Relaxed structures from a DFT study of these cases:
- a 2-atom Mn cluster on β-Si3N4(10-10) with 4.5 NH2 and 4.5 NH per nm²
- a single Mn adatom on β-Si3N4(10-10) with 4.5 NH2 and 4.5 NH per nm²
- a 3-atom Mn cluster on β-Si3N4(10-10) with 4.5 NH2 and 4.5 NH per nm²
- a 4-atom Mn cluster on β-Si3N4(10-10) with 4.5 NH2 and 4.5 NH per nm²
- a 5-atom Mn cluster on β-Si3N4(10-10) with 4.5 NH2 and 4.5 NH per nm²
- a 6-atom Mn cluster on β-Si3N4(10-10) with 4.5 NH2 and 4.5 NH per nm²

They can include metastable forms and reference structures, such as a clean host or a free molecule. Learned potentials proposed many of the starting structures, and made any amorphous part.

A slab (H30Mn4N54Si36, net moment 18 μB), relaxed in rev-vdW-DF2 with the first 48 atoms held:
124
Lattice="11.5584 0 0 -1.5723 11.451 0 0 0 27.6" pbc="T T F"
H 10.956 0.417 2
H 8.768 2.326 2
H 6.58 4.234 2
H 4.391 6.142 2
H 2.203 8.051 2
H 0.014 9.96 2
H 4.838 0.961 3.159
H 2.649 2.87 3.159
H 0.461 4.778 3.159
H 9.831 6.686 3.159
H 7.642 8.595 3.159
H 5.454 10.504 3.159
Si 10.872 0.317 3.477
Si 8.683 2.225 3.477
Si 6.495 4.134 3.477
Si 4.306 6.042 3.477
Si 2.118 7.951 3.477
Si -0.071 9.859 3.477
N 5.232 0.477 3.956
N 9.247 0.663 3.975
N 3.044 2.386 3.956
N 7.058 2.571 3.975
N 0.855 4.294 3.956
N 4.87 4.48 3.975
N 10.225 6.203 3.956
N 2.681 6.388 3.975
N 8.037 8.111 3.956
N 0.493 8.297 3.975
N 5.848 10.02 3.956
N 9.863 10.205 3.975
N 0.355 1.511 4.179
N 9.725 3.42 4.179
N 7.536 5.328 4.179
N 5.348 7.237 4.179
N 3.159 9.145 4.179
N 0.971 11.054 4.179
Si 1.998 1.186 4.629
Si -0.19 3.095 4.629
Si 9.18 5.004 4.629
Si 6.991 6.912 4.629
Si 4.803 8.82 4.629
Si 2.614 10.729 4.629
Si 6.138 1.516 4.997
Si 3.95 3.425 4.997
Si 1.761 5.333 4.997
Si -0.427 7.242 4.997
Si 8.943 9.15 4.997
Si 6.754 11.059 4.997
N 10.062 8.233 5.946
N 7.873 10.144 5.947
N 7.254 0.599 5.959
N 5.07 2.519 5.969
N 2.888 4.422 5.968
N 0.689 6.322 5.958
N 2.105 1.271 6.375
N -0.074 3.186 6.372
N 9.293 5.085 6.36
N 7.1 7.003 6.361
N 4.902 8.914 6.361
N 2.721 10.822 6.372
Si 3.247 0.379 7.343
Si 1.062 2.288 7.342
Si 10.434 4.198 7.333
Si 8.253 6.109 7.315
Si 6.055 8.026 7.314
Si 3.863 9.925 7.334
Si 7.401 0.747 7.69
Si 5.217 2.671 7.708
Si 3.034 4.578 7.707
Si 0.831 6.48 7.688
Si 10.207 8.384 7.67
Si 8.014 10.296 7.671
N 9.669 9.979 8.123
N 9.052 0.428 8.161
N 6.864 2.331 8.172
N 4.683 4.262 8.233
N 2.475 6.165 8.168
N 0.291 8.071 8.153
N 4.167 1.457 8.317
N 1.991 3.36 8.311
N -0.208 5.272 8.308
N 9.175 7.173 8.282
N 6.959 9.105 8.284
N 4.779 10.997 8.322
N 7.372 5.089 8.419
N 5.16 7.021 8.419
N 0.175 1.281 8.476
N 9.555 3.193 8.461
N 2.983 8.923 8.463
N 0.794 10.819 8.478
Si 10.077 1.606 8.914
Si 7.901 3.514 8.899
Si 5.755 5.471 8.905
Si 3.525 7.331 8.9
Si 1.337 9.222 8.915
Si -0.858 11.138 8.898
H 4.295 1.172 9.287
H 2.027 3.149 9.306
H -0.371 5.231 9.313
H 9.13 7.059 9.308
H 6.95 8.96 9.309
H 4.97 10.661 9.267
N 9.902 1.366 10.619
N 7.619 3.391 10.613
N 3.457 7.026 10.614
N 1.139 8.986 10.613
N -1.118 10.834 10.646
N 5.861 5.583 10.678
H 9.294 0.633 10.99
H 7.605 2.442 10.985
H 2.514 6.921 10.987
H 0.435 8.351 10.995
Mn 9.026 9.184 11.03
H 0.021 0.208 11.085
H 6.212 4.691 11.062
H 4.931 5.816 11.062
Mn 7.261 7.168 11.117
H -0.237 10.579 11.109
H 8.223 3.971 11.206
H 3.966 7.698 11.199
H 10.037 2.122 11.284
H 1.849 9.237 11.295
Mn 9.225 7.286 12.818
Mn 7.217 9.047 12.918

A slab (H30Mn5N54Si36, net moment 5 μB), relaxed in r2SCAN+rVV10 with the first 48 atoms held:
125
Lattice="11.5584 0 0 -1.5723 11.451 0 0 0 27.6" pbc="T T F"
H 10.956 0.417 2
H 8.768 2.326 2
H 6.58 4.234 2
H 4.391 6.142 2
H 2.203 8.051 2
H 0.014 9.96 2
H 4.838 0.961 3.159
H 2.649 2.87 3.159
H 0.461 4.778 3.159
H 9.831 6.686 3.159
H 7.642 8.595 3.159
H 5.454 10.504 3.159
Si 10.872 0.317 3.477
Si 8.683 2.225 3.477
Si 6.495 4.134 3.477
Si 4.306 6.042 3.477
Si 2.118 7.951 3.477
Si -0.071 9.859 3.477
N 5.232 0.477 3.956
N 9.247 0.663 3.975
N 3.044 2.386 3.956
N 7.058 2.571 3.975
N 0.855 4.294 3.956
N 4.87 4.48 3.975
N 10.225 6.203 3.956
N 2.681 6.388 3.975
N 8.037 8.111 3.956
N 0.493 8.297 3.975
N 5.848 10.02 3.956
N 9.863 10.205 3.975
N 0.355 1.511 4.179
N 9.725 3.42 4.179
N 7.536 5.328 4.179
N 5.348 7.237 4.179
N 3.159 9.145 4.179
N 0.971 11.054 4.179
Si 1.998 1.186 4.629
Si -0.19 3.095 4.629
Si 9.18 5.004 4.629
Si 6.991 6.912 4.629
Si 4.803 8.82 4.629
Si 2.614 10.729 4.629
Si 6.138 1.516 4.997
Si 3.95 3.425 4.997
Si 1.761 5.333 4.997
Si -0.427 7.242 4.997
Si 8.943 9.15 4.997
Si 6.754 11.059 4.997
N 7.253 0.595 5.943
N 2.887 4.423 5.949
N 0.685 6.324 5.945
N 10.057 8.236 5.946
N 7.867 10.137 5.94
N 5.075 2.519 5.954
N 2.101 1.262 6.354
N -0.073 3.178 6.359
N 9.313 5.095 6.356
N 7.116 7.01 6.358
N 4.919 8.927 6.354
N 2.717 10.81 6.356
Si 3.237 0.362 7.315
Si 1.054 2.264 7.314
Si 10.438 4.181 7.313
Si 8.265 6.111 7.295
Si 6.059 8.032 7.294
Si 3.855 9.917 7.315
Si 7.381 0.725 7.667
Si 5.19 2.634 7.687
Si 3.002 4.545 7.675
Si 0.807 6.468 7.669
Si 10.192 8.386 7.672
Si 8.011 10.286 7.658
N 9.028 0.409 8.118
N 6.844 2.309 8.144
N 2.451 6.133 8.124
N 0.269 8.052 8.138
N 9.644 9.967 8.132
N 4.665 4.246 8.175
N 4.145 1.439 8.274
N 1.966 3.34 8.284
N 7.36 5.058 8.349
N -0.228 5.258 8.302
N 9.157 7.168 8.3
N 6.978 9.077 8.274
N 4.77 10.98 8.282
N 0.159 1.25 8.405
N 9.541 3.156 8.401
N 5.147 6.999 8.359
N 2.969 8.884 8.402
N 0.778 10.792 8.405
Si 10.077 1.566 8.843
Si 7.896 3.488 8.807
Si 5.743 5.447 8.781
Si 3.507 7.301 8.813
Si 1.329 9.213 8.871
Si -0.854 11.121 8.875
H 0.015 4.901 9.219
H 9.471 6.757 9.169
H 4.062 1.374 9.292
H 2.123 3.057 9.252
H 7.047 8.85 9.255
H 4.613 10.956 9.284
N 9.791 1.373 10.54
N 3.388 6.948 10.549
N 7.691 3.344 10.573
N 5.755 5.542 10.565
N 1.291 8.893 10.567
N -0.917 10.822 10.567
H 8.24 2.498 10.813
H 2.43 7.211 10.815
H 9.387 0.505 10.86
H 5.845 6.513 10.851
H 6.527 5.043 10.984
H 0.372 9.079 10.958
H 9.731 10.787 11
H 8.216 4.073 11.057
H 3.964 7.581 11.106
H 1.949 9.464 11.097
H -0.298 11.392 11.141
H 10.474 1.72 11.203
Mn 3.851 4.794 11.263
Mn 5.705 2.71 11.567
Mn 5.184 0.23 12.096
Mn 3.325 2.192 12.061
Mn 1.438 3.872 12.077

A slab (H30Mn5N54Si36, net moment 5 μB), relaxed in r2SCAN+rVV10 with the first 48 atoms held:
125
Lattice="11.5584 0 0 -1.5723 11.451 0 0 0 27.6" pbc="T T F"
H 10.956 0.417 2
H 8.768 2.326 2
H 6.58 4.234 2
H 4.391 6.142 2
H 2.203 8.051 2
H 0.014 9.96 2
H 4.838 0.961 3.159
H 2.649 2.87 3.159
H 0.461 4.778 3.159
H 9.831 6.686 3.159
H 7.642 8.595 3.159
H 5.454 10.504 3.159
Si 10.872 0.317 3.477
Si 8.683 2.225 3.477
Si 6.495 4.134 3.477
Si 4.306 6.042 3.477
Si 2.118 7.951 3.477
Si -0.071 9.859 3.477
N 5.232 0.477 3.956
N 9.247 0.663 3.975
N 3.044 2.386 3.956
N 7.058 2.571 3.975
N 0.855 4.294 3.956
N 4.87 4.48 3.975
N 10.225 6.203 3.956
N 2.681 6.388 3.975
N 8.037 8.111 3.956
N 0.493 8.297 3.975
N 5.848 10.02 3.956
N 9.863 10.205 3.975
N 0.355 1.511 4.179
N 9.725 3.42 4.179
N 7.536 5.328 4.179
N 5.348 7.237 4.179
N 3.159 9.145 4.179
N 0.971 11.054 4.179
Si 1.998 1.186 4.629
Si -0.19 3.095 4.629
Si 9.18 5.004 4.629
Si 6.991 6.912 4.629
Si 4.803 8.82 4.629
Si 2.614 10.729 4.629
Si 6.138 1.516 4.997
Si 3.95 3.425 4.997
Si 1.761 5.333 4.997
Si -0.427 7.242 4.997
Si 8.943 9.15 4.997
Si 6.754 11.059 4.997
N 7.257 0.597 5.948
N 5.07 2.507 5.942
N 2.88 4.422 5.949
N 10.057 8.231 5.947
N 7.866 10.139 5.943
N 0.698 6.332 5.951
N 2.11 1.287 6.354
N -0.087 3.181 6.353
N 9.284 5.088 6.36
N 7.116 7.005 6.358
N 4.926 8.931 6.359
N 2.716 10.822 6.352
Si 3.236 0.38 7.307
Si 1.053 2.284 7.311
Si 10.428 4.187 7.311
Si 8.245 6.101 7.317
Si 6.065 8.019 7.299
Si 3.866 9.942 7.301
Si 7.397 0.746 7.672
Si 5.198 2.637 7.666
Si 3.002 4.552 7.678
Si 0.821 6.462 7.679
Si 10.189 8.372 7.671
Si 8.008 10.288 7.663
N 9.039 0.415 8.139
N 6.85 2.329 8.145
N 4.657 4.23 8.107
N 0.275 8.051 8.144
N 9.643 9.955 8.128
N 2.479 6.154 8.171
N 4.168 1.429 8.269
N 1.961 3.356 8.278
N -0.218 5.258 8.274
N 9.154 7.166 8.301
N 6.973 9.078 8.28
N 4.78 10.996 8.283
N 0.156 1.255 8.382
N 9.529 3.166 8.397
N 7.343 5.085 8.421
N 5.162 6.976 8.357
N 2.958 8.914 8.375
N 0.762 10.807 8.387
Si 7.896 3.506 8.849
Si 5.694 5.397 8.809
Si 3.541 7.354 8.805
Si 1.321 9.237 8.825
Si 10.085 1.592 8.858
Si -0.877 11.133 8.851
H 9.37 6.826 9.231
H 7.109 8.789 9.237
H 4.168 1.296 9.282
H 1.816 3.312 9.29
H -0.152 5.067 9.276
H 4.559 11.023 9.269
N 5.487 5.132 10.533
N -1.01 10.823 10.544
N 9.848 1.471 10.566
N 7.722 3.324 10.602
N 3.481 7.416 10.578
N 1.21 9.011 10.579
H 8.349 2.534 10.848
H 0.29 9.4 10.836
H 4.518 4.979 10.861
H 3.763 8.344 10.885
H 9.683 10.427 10.88
H 9.734 0.546 10.952
H 4.09 6.755 11.041
H 10.512 1.995 11.139
H 8.15 4.123 11.085
H 1.863 9.636 11.055
H 0.907 0.084 11.187
H 5.984 5.747 11.173
Mn 5.726 3.025 11.38
Mn 1.481 6.935 11.359
Mn 3.167 2.288 11.619
Mn 1.655 4.346 11.981
Mn -0.706 5.281 12.017

A slab (H30Mn5N54Si36, net moment 23 μB), relaxed in r2SCAN+rVV10 with the first 48 atoms held:
125
Lattice="11.5584 0 0 -1.5723 11.451 0 0 0 27.6" pbc="T T F"
H 10.956 0.417 2
H 8.768 2.326 2
H 6.58 4.234 2
H 4.391 6.142 2
H 2.203 8.051 2
H 0.014 9.96 2
H 4.838 0.961 3.159
H 2.649 2.87 3.159
H 0.461 4.778 3.159
H 9.831 6.686 3.159
H 7.642 8.595 3.159
H 5.454 10.504 3.159
Si 10.872 0.317 3.477
Si 8.683 2.225 3.477
Si 6.495 4.134 3.477
Si 4.306 6.042 3.477
Si 2.118 7.951 3.477
Si -0.071 9.859 3.477
N 5.232 0.477 3.956
N 9.247 0.663 3.975
N 3.044 2.386 3.956
N 7.058 2.571 3.975
N 0.855 4.294 3.956
N 4.87 4.48 3.975
N 10.225 6.203 3.956
N 2.681 6.388 3.975
N 8.037 8.111 3.956
N 0.493 8.297 3.975
N 5.848 10.02 3.956
N 9.863 10.205 3.975
N 0.355 1.511 4.179
N 9.725 3.42 4.179
N 7.536 5.328 4.179
N 5.348 7.237 4.179
N 3.159 9.145 4.179
N 0.971 11.054 4.179
Si 1.998 1.186 4.629
Si -0.19 3.095 4.629
Si 9.18 5.004 4.629
Si 6.991 6.912 4.629
Si 4.803 8.82 4.629
Si 2.614 10.729 4.629
Si 6.138 1.516 4.997
Si 3.95 3.425 4.997
Si 1.761 5.333 4.997
Si -0.427 7.242 4.997
Si 8.943 9.15 4.997
Si 6.754 11.059 4.997
N 7.254 0.6 5.947
N 5.074 2.514 5.947
N 0.687 6.325 5.949
N 10.055 8.235 5.945
N 7.866 10.14 5.941
N 2.879 4.42 5.952
N 2.105 1.26 6.356
N -0.065 3.179 6.358
N 9.302 5.088 6.363
N 7.114 6.998 6.361
N 4.926 8.915 6.358
N 2.718 10.805 6.353
Si 3.233 0.348 7.315
Si 1.056 2.259 7.316
Si 10.437 4.176 7.309
Si 8.248 6.1 7.311
Si 6.049 8.003 7.31
Si 3.85 9.902 7.311
Si 7.376 0.726 7.671
Si 5.185 2.627 7.675
Si 2.997 4.549 7.68
Si 0.816 6.469 7.677
Si 10.188 8.379 7.671
Si 7.999 10.273 7.662
N 9.018 0.399 8.127
N 0.262 8.046 8.138
N 9.631 9.956 8.139
N 6.837 2.311 8.166
N 4.643 4.215 8.154
N 2.452 6.131 8.161
N 4.142 1.429 8.271
N 1.95 3.345 8.3
N -0.233 5.256 8.31
N 9.153 7.161 8.314
N 6.973 9.058 8.291
N 4.767 10.974 8.274
N 0.162 1.238 8.401
N 9.541 3.136 8.378
N 7.348 5.063 8.392
N 5.155 6.965 8.379
N 2.962 8.874 8.384
N 0.773 10.779 8.399
Si 10.081 1.552 8.834
Si 7.909 3.491 8.819
Si 5.706 5.393 8.819
Si 3.519 7.305 8.861
Si 1.331 9.201 8.877
Si -0.855 11.104 8.874
H 9.557 6.69 9.113
H 2.181 2.999 9.227
H 0.107 4.827 9.161
H 7.244 8.676 9.186
H 4.177 1.284 9.283
H 4.665 10.893 9.279
N 9.84 1.361 10.541
N 7.793 3.384 10.585
N 5.59 5.173 10.573
N 3.496 7.052 10.575
N 1.273 8.883 10.568
N -0.921 10.804 10.564
H 9.359 0.533 10.861
H 8.412 2.615 10.882
H 4.681 5.578 10.856
H 2.56 7.199 10.947
H 0.343 9.053 10.938
H 8.177 4.221 11.017
H 9.74 10.777 11.02
H 6.288 5.729 11.063
H 4.097 7.703 11.075
H 1.904 9.471 11.114
H 10.589 1.601 11.177
H -0.239 11.277 11.155
Mn 5.749 3.108 11.27
Mn 5.315 0.486 11.867
Mn 3.317 2.105 11.925
Mn 3.429 0.161 13.647
Mn 5.148 2.267 13.907

A slab (H30Mn5N54Si36, net moment 5 μB), relaxed in r2SCAN+rVV10 with the first 48 atoms held:
125
Lattice="11.5584 0 0 -1.5723 11.451 0 0 0 27.6" pbc="T T F"
H 10.956 0.417 2
H 8.768 2.326 2
H 6.58 4.234 2
H 4.391 6.142 2
H 2.203 8.051 2
H 0.014 9.96 2
H 4.838 0.961 3.159
H 2.649 2.87 3.159
H 0.461 4.778 3.159
H 9.831 6.686 3.159
H 7.642 8.595 3.159
H 5.454 10.504 3.159
Si 10.872 0.317 3.477
Si 8.683 2.225 3.477
Si 6.495 4.134 3.477
Si 4.306 6.042 3.477
Si 2.118 7.951 3.477
Si -0.071 9.859 3.477
N 5.232 0.477 3.956
N 9.247 0.663 3.975
N 3.044 2.386 3.956
N 7.058 2.571 3.975
N 0.855 4.294 3.956
N 4.87 4.48 3.975
N 10.225 6.203 3.956
N 2.681 6.388 3.975
N 8.037 8.111 3.956
N 0.493 8.297 3.975
N 5.848 10.02 3.956
N 9.863 10.205 3.975
N 0.355 1.511 4.179
N 9.725 3.42 4.179
N 7.536 5.328 4.179
N 5.348 7.237 4.179
N 3.159 9.145 4.179
N 0.971 11.054 4.179
Si 1.998 1.186 4.629
Si -0.19 3.095 4.629
Si 9.18 5.004 4.629
Si 6.991 6.912 4.629
Si 4.803 8.82 4.629
Si 2.614 10.729 4.629
Si 6.138 1.516 4.997
Si 3.95 3.425 4.997
Si 1.761 5.333 4.997
Si -0.427 7.242 4.997
Si 8.943 9.15 4.997
Si 6.754 11.059 4.997
N 7.255 0.596 5.947
N 5.073 2.514 5.947
N 2.88 4.415 5.949
N 0.685 6.321 5.943
N 10.059 8.238 5.947
N 7.872 10.138 5.945
N 2.095 1.267 6.356
N -0.075 3.186 6.356
N 9.301 5.097 6.36
N 7.113 7.016 6.359
N 4.918 8.933 6.355
N 2.715 10.813 6.352
Si 3.24 0.367 7.304
Si 1.054 2.279 7.31
Si 10.427 4.183 7.308
Si 8.249 6.112 7.305
Si 6.043 8.019 7.302
Si 3.85 9.917 7.314
Si 7.372 0.724 7.673
Si 5.189 2.635 7.675
Si 3.004 4.54 7.677
Si 0.814 6.452 7.666
Si 10.197 8.377 7.673
Si 8.005 10.278 7.667
N 9.019 0.402 8.129
N 6.842 2.316 8.148
N 2.452 6.12 8.139
N 0.275 8.031 8.135
N 4.656 4.229 8.161
N 9.649 9.961 8.15
N 4.149 1.436 8.265
N 1.958 3.345 8.294
N -0.232 5.251 8.308
N 9.163 7.164 8.298
N 6.974 9.067 8.273
N 4.76 10.98 8.292
N 0.138 1.26 8.385
N 9.526 3.151 8.383
N 7.345 5.076 8.376
N 5.127 6.991 8.359
N 2.95 8.886 8.385
N 0.769 10.787 8.381
Si 10.059 1.569 8.84
Si 7.891 3.503 8.816
Si 5.71 5.431 8.809
Si 3.487 7.312 8.837
Si -0.856 11.15 8.834
Si 1.312 9.214 8.857
H 0.1 4.818 9.162
H 9.477 6.749 9.164
H 4.083 1.339 9.285
H 2.104 3.068 9.267
H 6.931 8.925 9.271
H 4.471 11.073 9.261
N 9.838 1.35 10.536
N 3.356 7.049 10.538
N 7.705 3.395 10.574
N 5.662 5.305 10.566
N 1.04 9.071 10.551
N -0.858 11.113 10.594
H 9.241 0.628 10.908
H 8.225 2.574 10.891
H 4.817 5.792 10.89
H 2.636 6.429 10.883
H 1.019 8.139 10.936
H -0.511 10.201 10.912
H 8.149 4.186 11.036
H 6.446 5.802 10.983
H 9.791 11.314 10.995
H 10.411 1.798 11.241
H 3.523 7.805 11.187
H 1.575 9.689 11.165
Mn 5.602 3.218 11.29
Mn 2.214 1.006 11.377
Mn 4.749 0.91 12.112
Mn 3.273 3.024 12.505
Mn 2.886 0.893 14.022

A slab (H30Mn5N54Si36, net moment 5 μB), relaxed in r2SCAN+rVV10 with the first 48 atoms held:
125
Lattice="11.5584 0 0 -1.5723 11.451 0 0 0 27.6" pbc="T T F"
H 10.956 0.417 2
H 8.768 2.326 2
H 6.58 4.234 2
H 4.391 6.142 2
H 2.203 8.051 2
H 0.014 9.96 2
H 4.838 0.961 3.159
H 2.649 2.87 3.159
H 0.461 4.778 3.159
H 9.831 6.686 3.159
H 7.642 8.595 3.159
H 5.454 10.504 3.159
Si 10.872 0.317 3.477
Si 8.683 2.225 3.477
Si 6.495 4.134 3.477
Si 4.306 6.042 3.477
Si 2.118 7.951 3.477
Si -0.071 9.859 3.477
N 5.232 0.477 3.956
N 9.247 0.663 3.975
N 3.044 2.386 3.956
N 7.058 2.571 3.975
N 0.855 4.294 3.956
N 4.87 4.48 3.975
N 10.225 6.203 3.956
N 2.681 6.388 3.975
N 8.037 8.111 3.956
N 0.493 8.297 3.975
N 5.848 10.02 3.956
N 9.863 10.205 3.975
N 0.355 1.511 4.179
N 9.725 3.42 4.179
N 7.536 5.328 4.179
N 5.348 7.237 4.179
N 3.159 9.145 4.179
N 0.971 11.054 4.179
Si 1.998 1.186 4.629
Si -0.19 3.095 4.629
Si 9.18 5.004 4.629
Si 6.991 6.912 4.629
Si 4.803 8.82 4.629
Si 2.614 10.729 4.629
Si 6.138 1.516 4.997
Si 3.95 3.425 4.997
Si 1.761 5.333 4.997
Si -0.427 7.242 4.997
Si 8.943 9.15 4.997
Si 6.754 11.059 4.997
N 7.253 0.594 5.945
N 2.889 4.422 5.949
N 0.684 6.323 5.946
N 10.054 8.233 5.947
N 7.866 10.136 5.94
N 5.074 2.518 5.953
N 2.099 1.263 6.353
N -0.076 3.179 6.356
N 9.309 5.095 6.357
N 7.114 7.009 6.36
N 4.92 8.93 6.358
N 2.715 10.81 6.357
Si 3.233 0.362 7.314
Si 1.053 2.267 7.315
Si 10.435 4.18 7.312
Si 8.262 6.11 7.299
Si 6.059 8.03 7.299
Si 3.853 9.918 7.318
Si 7.381 0.722 7.669
Si 5.187 2.635 7.683
Si 2.999 4.543 7.676
Si 0.805 6.464 7.671
Si 10.192 8.385 7.672
Si 8.013 10.288 7.658
N 9.027 0.409 8.121
N 2.452 6.133 8.125
N 0.269 8.05 8.137
N 9.643 9.965 8.139
N 6.839 2.306 8.152
N 4.662 4.239 8.195
N 4.146 1.437 8.274
N 1.966 3.341 8.277
N -0.232 5.257 8.301
N 9.155 7.17 8.303
N 6.981 9.077 8.275
N 4.768 10.98 8.288
N 0.155 1.249 8.397
N 9.534 3.152 8.395
N 7.358 5.058 8.358
N 5.147 6.999 8.369
N 2.965 8.884 8.405
N 0.775 10.793 8.403
Si 10.078 1.567 8.846
Si 7.896 3.488 8.81
Si 5.741 5.446 8.799
Si 3.504 7.302 8.816
Si 1.324 9.214 8.872
Si -0.856 11.124 8.876
H -0.005 4.908 9.228
H 9.476 6.753 9.167
H 7.085 8.822 9.246
H 4.017 1.396 9.29
H 2.053 3.132 9.278
H 4.522 11.048 9.271
N 9.797 1.381 10.542
N 7.671 3.32 10.569
N 5.73 5.536 10.58
N 3.361 6.951 10.552
N 1.277 8.895 10.569
N -0.925 10.824 10.567
H 8.212 2.468 10.81
H 2.408 7.245 10.811
H 9.417 0.506 10.872
H 5.82 6.504 10.875
H 0.35 9.064 10.948
H 6.479 5.023 11.022
H 9.72 10.78 10.992
H 8.182 4.041 11.081
Mn 3.74 4.814 11.137
H 3.954 7.548 11.127
H 1.912 9.484 11.109
H -0.322 11.407 11.145
H 10.48 1.752 11.194
Mn 5.64 2.645 11.278
Mn 3.219 2.358 11.985
Mn 1.395 4.066 12.076
Mn 4.837 0.379 12.192

A slab (H30Mn5N54Si36, net moment 13 μB), relaxed in r2SCAN+rVV10 with the first 48 atoms held:
125
Lattice="11.5584 0 0 -1.5723 11.451 0 0 0 27.6" pbc="T T F"
H 10.956 0.417 2
H 8.768 2.326 2
H 6.58 4.234 2
H 4.391 6.142 2
H 2.203 8.051 2
H 0.014 9.96 2
H 4.838 0.961 3.159
H 2.649 2.87 3.159
H 0.461 4.778 3.159
H 9.831 6.686 3.159
H 7.642 8.595 3.159
H 5.454 10.504 3.159
Si 10.872 0.317 3.477
Si 8.683 2.225 3.477
Si 6.495 4.134 3.477
Si 4.306 6.042 3.477
Si 2.118 7.951 3.477
Si -0.071 9.859 3.477
N 5.232 0.477 3.956
N 9.247 0.663 3.975
N 3.044 2.386 3.956
N 7.058 2.571 3.975
N 0.855 4.294 3.956
N 4.87 4.48 3.975
N 10.225 6.203 3.956
N 2.681 6.388 3.975
N 8.037 8.111 3.956
N 0.493 8.297 3.975
N 5.848 10.02 3.956
N 9.863 10.205 3.975
N 0.355 1.511 4.179
N 9.725 3.42 4.179
N 7.536 5.328 4.179
N 5.348 7.237 4.179
N 3.159 9.145 4.179
N 0.971 11.054 4.179
Si 1.998 1.186 4.629
Si -0.19 3.095 4.629
Si 9.18 5.004 4.629
Si 6.991 6.912 4.629
Si 4.803 8.82 4.629
Si 2.614 10.729 4.629
Si 6.138 1.516 4.997
Si 3.95 3.425 4.997
Si 1.761 5.333 4.997
Si -0.427 7.242 4.997
Si 8.943 9.15 4.997
Si 6.754 11.059 4.997
N 7.253 0.597 5.943
N 5.071 2.511 5.947
N 2.878 4.419 5.949
N 0.687 6.326 5.947
N 10.055 8.236 5.945
N 7.867 10.139 5.939
N 2.106 1.263 6.356
N -0.065 3.18 6.359
N 9.304 5.09 6.363
N 7.115 7 6.36
N 4.928 8.917 6.359
N 2.72 10.807 6.353
Si 3.236 0.351 7.313
Si 1.059 2.263 7.315
Si 10.439 4.181 7.309
Si 8.251 6.103 7.309
Si 6.053 8.007 7.31
Si 3.854 9.907 7.311
Si 7.379 0.729 7.665
Si 5.188 2.63 7.675
Si 3 4.553 7.676
Si 0.818 6.471 7.674
Si 10.191 8.382 7.67
Si 8.003 10.276 7.659
N 9.022 0.404 8.118
N 6.845 2.316 8.148
N 4.648 4.222 8.143
N 0.266 8.049 8.134
N 9.636 9.96 8.138
N 2.456 6.136 8.155
N 4.145 1.432 8.27
N 1.955 3.349 8.298
N -0.229 5.26 8.309
N 9.156 7.164 8.311
N 6.978 9.062 8.288
N 4.771 10.979 8.271
N 0.163 1.242 8.401
N 9.543 3.143 8.384
N 7.351 5.067 8.392
N 5.159 6.969 8.382
N 2.966 8.879 8.387
N 0.776 10.783 8.399
Si 10.081 1.556 8.831
Si 7.906 3.492 8.813
Si 5.709 5.394 8.813
Si 3.522 7.308 8.858
Si 1.333 9.203 8.874
Si -0.853 11.11 8.874
H 9.553 6.697 9.117
H 2.192 3.003 9.224
H 0.113 4.829 9.158
H 7.241 8.686 9.188
H 4.163 1.292 9.28
H 4.645 10.925 9.276
N 9.829 1.356 10.537
N 7.784 3.389 10.582
N 5.603 5.183 10.573
N 3.497 7.05 10.572
N 1.271 8.884 10.564
N -0.911 10.817 10.564
H 9.364 0.515 10.846
H 8.384 2.603 10.873
H 4.69 5.582 10.852
H 2.561 7.192 10.944
H 0.336 9.031 10.929
H 8.206 4.214 11.005
H 6.294 5.762 11.047
H 9.755 10.808 11.031
H 4.098 7.696 11.076
H 1.889 9.475 11.119
H -0.212 11.272 11.147
H 10.561 1.615 11.184
Mn 5.792 3.185 11.425
Mn 5.349 0.594 11.861
Mn 3.361 2.231 11.924
Mn 3.473 0.278 13.614
Mn 5.145 2.302 13.929
